DFT results

According to DFT-PBEsol, Ni3Bi2Te2 in #12 has a density of states within about 0.2 eV of the Fermi level of 0.597 states/eV per atom, a shear modulus (Hill average) of 37.11 GPa, a Young's modulus (Hill average) of 97.69 GPa, a Poisson's ratio (Hill average) of 0.316, a longitudinal speed of sound in a polycrystal of 3.726 km/s and a transverse speed of sound in a polycrystal of 1.931 km/s.